crystal  space group  system  functional  remark  result
amorphous InGaZnO4 with 6.9 OH per nm²  -  surface Ga atom (bonded to 3 O, and to O of the adsorbate; 1.1 Å below the adsorbate-free surface's top heavy atom) beside the adsorbed product of the step O-AlMe(OiPr)* + H2O → O-Al(OH)(OiPr)* + CH4 (earlier: AlMe2(OiPr) monomer binds at O-H and loses Me as CH4), coverage 0.86 per nm²  r²SCAN on r²SCAN+rVV10 geometries  one small patch, and a learned potential made the glass; the surface is metastable, as it has a lower form; the product may have lower forms  ground-state QTAIM charge of Ga 1.91 e; Bader charge on Ga in the core-hole state, including the charge of the hole 2.30 e
wurtzite GaN  P63mc  As on N's site next to O on N's site, charge +1  DFT-r2SCAN  -  Bader charge of one Ga atom 1.4 Å from the defect center 1.44 e; Bader charge of one Ga atom 2.4 Å from the defect center 1.42 e; ⟨q_Bader⟩ over 2 Ga atoms at 2.5 Å from the defect centre 1.65 e; mean net Bader charge of 2 gallium atoms located 3.4 Å from the center of the defect (algebraically lower of 2 site types there) 1.42 e; net Bader charge of one gallium atom located 3.4 Å from the center of the defect, for the higher-valued of 2 kinds of site there 1.65 e; ⟨q_Bader⟩ over 2 N atoms at 3.5 Å from the defect centre -1.61 e
β-Ga₂O₃  C2/m, #12  P_Ga center, charge +2, on the Ga site with 4 O at 1.84 to 1.87 Å, atom: Ga with 6 O at 1.90 to 2.42 Å, 3.6 Å from the defect  DFT-r2SCAN  -  Ga Bader charge q (ground state) 1.99 e; defect-induced change in the Bader charge on gallium -0.01 e
wurtzite ZnO  P63mc  Ga on Zn's site next to a vacancy of Zn, charge -1, atom: Ga with 4 O at 1.81 to 1.89 Å, part of the defect  DFT-r2SCAN  -  Ga Bader charge q (ground state) 1.86 e